1. YCu3Al2 (space group P6/mmm): BEEF-vdW (remark: without LO-TO splitting) top zone-centre optical mode 341 cm-1
2. ThCd2S4 (space group Cmmm, orthorhombic), on the lattice of Ca2ThS4: r2SCAN nearest-neighbor distance averaged over all atoms 2.831 angstrom, mean Cd-site bond distance (CN = 6) 2.889 angstrom
3. AgSbS (space group Pnma, orthorhombic): SCAN+rVV10 (remark: doubtful: it includes the strain energy of another functional's geometry) formation energy from the elements -0.1 eV per atom
4. silver(III) fluoride (AgF3) (space group P6_322, hexagonal), on the lattice of CuF3: WC minimum optical phonon frequency ω_min at the Γ point (imaginary modes negative) 69.04 cm-1
5. AgSrO2 (space group P4/mmm, tetragonal), +1.6% uniaxial strain along [001]: HISS calculated band-gap energy 0.0 eV
6. BaScLiSSe2 (space group Cmcm): r2SCAN a-axis lattice constant 4.093 angstrom, length of lattice vector b 13.77 angstrom, c-axis length 10.02 angstrom, mass per unit volume 4.462 g/cm³, nearest-neighbor distance averaged over all atoms 2.579 angstrom, shortest center-to-vertex distance in the S coordination polyhedron 2.360 angstrom
7. NiCoIr10 (space group I4/mmm, tetragonal): PBEsol mean density of states in a window of roughly ±0.4 eV centred on E_F 1.077 states/eV per atom, spin polarization near the Fermi level -9.46 %, polycrystalline shear modulus in the Voigt-Reuss-Hill approximation 215.4 GPa, aggregate Young's modulus Y (VRH) 536.8 GPa, maximum zone-centre vibrational frequency of the computational cell 255.8 cm-1, maximum local spin moment 1.350 μB
8. Sn2Mn2Y (space group I4/mmm, tetragonal), on the lattice of YMn2Ge2: PET-OMat-S (machine-learned potential) (remark: without LO-TO splitting) top zone-centre optical mode 332 cm-1